Computed values

Q: What does PBEsol on HSE06 geometries give for a substitutional Re atom (ReSi) in diamond cubic silicon (charge +1, spin 1, about Td symmetry, nucleus: Si with 4 Si at 2.35 to 2.37 Å, 3.88 Å from the atom with the most spin, mean of 12 alike) (remark: another electronic state than HSE06's; not a gapped ground state in this method)?
A: The net spin on the atom (in its Voronoi cell) is 0.012 electrons.

Q: What does PBEsol on HSE06 geometries give for the N-O pair (NC–OC) in 4H-silicon carbide (P63mc) (4H polytype, charge 0, spin 1/2, on the hexagonal site of C and the quasi-cubic site of C, about Cs symmetry, nucleus: Si with 4 C at 1.87 to 1.90 Å, 3.1 Å from the atom with the most spin, mean of 2 alike) (remark: this charge is never the stable one)?
A: The net spin on the atom (in its Voronoi cell) is 0.012 electrons.

Task: estimate the r²SCAN on HSE06 geometries result for a native O interstitial (O_i) in α-quartz silica (P3221) (charge +1, spin 1/2, about C1 symmetry, nucleus: Si with 4 O at 1.57 to 1.78 Å, 1.78 Å from the atom with the most spin).
Answer: net spin on the atom (in its Voronoi cell) -0.003 electrons

Q: What does DD-PBE0 on HSE06 geometries give for the N-H pair (N_O–H_i) in monoclinic hafnium oxide (charge -1, spin 1/2, on the O site with 3 Hf at a mean 2.08 Å, about C1 symmetry, nucleus: Hf with 7 O at 2.08 to 2.25 Å, 3.26 Å from the atom with the most spin) (remark: this charge is never the stable one)?
A: The net spin on the atom (in its Voronoi cell) is 0.166 electrons.

Task: estimate the DD-PBE0 on HSE06 geometries result for C on N's site next to C on N's site in beta-Si3N4 (P63/m) (charge -1, spin 1/2, on the N site with 3 Si at a mean 1.73 Å and the N site with 3 Si at a mean 1.73 Å, about C3h symmetry, nucleus: Si with 4 N at 1.73 Å, 3.88 Å from the atom with the most spin, mean of 3 alike) (remark: this charge is never the stable one).
Answer: net spin on the atom (in its Voronoi cell) 0.000 electrons